zincblende GeSi (F-43m), Hf dopant on a Si site (Hf_Si), ordered model, charge q = 0
functional: DFT-HSE06
remark: from a small supercell, whose images affect the defect strongly
distance from Hf to Ge (the 4 nearest Ge): 2.59 Å
stretching force constant between Hf and Ge (the 4 nearest Ge): 9.3 eV/Å²

diamond-cubic Ge (Fd-3m), Hf on Ge's site, neutral, Hf relaxed off the site, like an interstitial beside a vacancy
functional: DFT-r2SCAN
remark: rough, as its electronic state depends on the k-points
distance from Hf to Ge (the 2 nearest Ge among the neighbors of Hf and of its starting site): 2.64 Å
stretching force constant between Hf and Ge (the 2 nearest Ge among the neighbors of Hf and of its starting site): 6.6 eV/Å²
distance from Hf to Ge (the 3rd nearest Ge among the neighbors of Hf and of its starting site): 2.65 Å
stretching force constant between Hf and Ge (the 3rd nearest Ge among the neighbors of Hf and of its starting site): 6.2 eV/Å²
distance from Hf to Ge (the 4th to 5th nearest Ge among the neighbors of Hf and of its starting site): 2.68 Å
stretching force constant between Hf and Ge (the 4th to 5th nearest Ge among the neighbors of Hf and of its starting site): 5.4 eV/Å²